| formula | symmetry | case | method | result |
|---|---|---|---|---|
| Cr2GaC MAX phase | P63/mmc | +1% uniaxial strain along [0001] | r2SCAN | ⟨ε_⊥⟩ -0.291 % |
| CoAu6In2 | C2/m | - | PBEsol | average volume per atom 17.2 A^3/atom |
| Ba2Pt2Pd2Sb3 | I-4m2 | - | PET-MAD-S 1.6 (machine-learned potential) | formation energy -0.84 eV atom⁻¹ |
| BaSrAg2Au2Sn2Se8 | P2 | +2% biaxial strain in the (001) plane | HSE06 | maximum first-shell bond length around selenium 2.579 Å; relative change in the (001) interplanar spacing -3.319 % |